{"formula": "amorphous SiO2 surface bearing 4.1 OH groups per nm²", "case": "reaction [C4H9O3P]H* + HfCp2Me2 → [C4H9O3P]Hf(C5H5)2Me* + CH4 (HfCp2Me2 = bis(cyclopentadienyl)dimethylhafnium) at a full inhibitor layer of butylphosphonic acid (bound by BuPO3H2 + OH* → PC4H10O3* + H2O; 3.4 per nm²), less one molecule per cell,, 1.45 nm² supercell", "xc": "ωB97M-V//r2SCAN+rVV10", "remark": "not checked against measurements; one patch of a glass that a learned potential made; the slab has a lower form", "saddle-point energy relative to the isolated reactants [eV]": -0.28, "transition-state energy relative to the adsorbed state [eV]": 0.64, "adsorbed-product state energy with respect to the isolated reactants [eV]": -3.06, "reaction energy to the fully separated products, referenced to the separated reactants [eV]": -2.74}